SCAN predicts that Al6CoGa2 (P-62m, #189) has an E_f of -0.19 eV/atom.
LDA gives AuCV2 (R3m, #160) an E_f of -0.44 eV/atom.